Within MACE-MPA-0 (machine-learned potential), MgSrBa2Se2S2 (P2/m, No. 10) (SL with (m, n) = (2, 2)) is found to have a bulk modulus K of 45 GPa.
When TaSe2 (phase not stated) is measured, the bulk modulus is 44 GPa. Within BEEF-vdW, 1T-tantalum diselenide (P-3m1, No. 164) is found to have a bulk modulus K of 20 GPa.
Within MACE-MPA-0 (machine-learned potential), SnCdPb2Se4 (P2/m, No. 10) is found to have a bulk modulus K of 46 GPa.
Within EAM (force field), NiPtCo4 (P6/mmm, No. 191) is found to have a bulk modulus K of 208 GPa.
Within HSE, GaAgSeS (Pmm2, No. 25) (SL with (m, n) = (3, 3)) is found to have a bulk modulus K of 60 GPa.
Ag3Cu3Pt2 (R-3m, No. 166) (SL with (m, n) = (1, 1)) was studied in EAM (force field), where its bulk modulus K equals 140 GPa.
Within r²SCAN, HfMn4Zn (F-43m) (remark: doubtful: a missing or small moment may come from starting with too little spin, or none) is found to have a bulk modulus K of 219 GPa.
Within PET-OMat-S (machine-learned potential), TiNbIr2SiGe (P3m1) (1 + 1 superlattice) is found to have a bulk modulus K of 210 GPa.
Al2BiGaO6 (R3, No. 146) (SL with (m, n) = (1, 1)) was studied in MACE-MPA-0 (machine-learned potential), where its bulk modulus K equals 162 GPa.
Within PET-OMat-S (machine-learned potential), Al2CuLiSe2S2 (C2, No. 5) (SL with (m, n) = (1, 1)) is found to have a bulk modulus K of 56 GPa.
Within MACE-MPA-0 (machine-learned potential), SnY2Ge (C2/m, No. 12) (SL with (m, n) = (2, 2)) is found to have a bulk modulus K of 68 GPa.
Sn4Ga2ZrHf (Cmmm, No. 65) (SL with (m, n) = (1, 1)) was studied in PET-OMAD-S (machine-learned potential), where its bulk modulus K equals 91 GPa.
Within PET-OMAD-S (machine-learned potential), CdZnRu4Y6 (P4/mmm, No. 123) (SL with (m, n) = (1, 1)) is found to have a bulk modulus K of 87 GPa.
TaWRu4In2 (R-3m) (1 + 1 superlattice) was studied in PET-OMat-S (machine-learned potential), where its bulk modulus K equals 221 GPa.
Co2PtCuO4 (P2/m, No. 10) (SL with (m, n) = (1, 1)) was studied in SevenNet-l3i5 (machine-learned potential), where its bulk modulus K equals 94 GPa.
Within MACE-MPA-0 (machine-learned potential), Mn2TiB (Cmcm, No. 63) is found to have a bulk modulus K of 196 GPa.
Within SevenNet-l3i5 (machine-learned potential), TiMoCu (P4/nmm) is found to have a bulk modulus K of 144 GPa.
Within rigid-ion Morse (force field), ZnMgO2 (P3m1, No. 156) (SL with (m, n) = (1, 1)) is found to have a bulk modulus K of 134 GPa.
Al2Ti2PtRh2 (P21/m, No. 11) (SL with (m, n) = (2, 2)) was studied in PET-OMat-S (machine-learned potential), where its bulk modulus K equals 155 GPa.
AlPt2 (I4/mmm, No. 139) was studied in r²SCAN, where its bulk modulus K equals 219 GPa.
MnFeCo2Ge2 (Pmc21) (1 + 1 superlattice) was studied in MACE-MPA-0 (machine-learned potential), where its bulk modulus K equals 143 GPa.
Within PET-MAD-S 1.6 (machine-learned potential), GaNbTaC (Pm, No. 6) (SL with (m, n) = (1, 1)) is found to have a bulk modulus K of 175 GPa.
Within MACE-MPA-0 (machine-learned potential), In2BiYO6 (P-6m2, No. 187) (SL with (m, n) = (2, 2)) is found to have a bulk modulus K of 138 GPa.
Within SevenNet-0 (machine-learned potential), Pb2SeS (R-3m, No. 166) (SL with (m, n) = (2, 2)) is found to have a bulk modulus K of 45 GPa.
Within BEEF-vdW, 1T-PtSe2 (P-3m1) (remark: doubtful: it relaxed to a cell whose proportions differ from the given one's by over 8%) is found to have a bulk modulus K of 21 GPa.
ZnFe4Ta (F-43m, No. 216) was studied in DFT-LDA, where its bulk modulus K equals 240 GPa.
Within r²SCAN, AgAl (P-3m1, No. 164) (SL with (m, n) = (2, 2)) is found to have a bulk modulus K of 99 GPa.
Within MACE-MPA-0 (machine-learned potential), Nb2GaScO8 (P-1, No. 2) (SL with (m, n) = (2, 2)) is found to have a bulk modulus K of 164 GPa.
Within SevenNet-0 (machine-learned potential), VCrW6 (Pmmn) (2 + 2 superlattice) is found to have a bulk modulus K of 290 GPa.
Within MACE-MPA-0 (machine-learned potential), CoAg2NiAl4 (Pmmm) is found to have a bulk modulus K of 124 GPa.
Mn4NbTaHf2 (P4/mmm, No. 123) (SL with (m, n) = (1, 1)) was studied in PET-OMat-S (machine-learned potential), where its bulk modulus K equals 177 GPa.
Y2ZnMg (P4/mmm) was studied in PET-OMAD-S (machine-learned potential), where its bulk modulus K equals 49 GPa.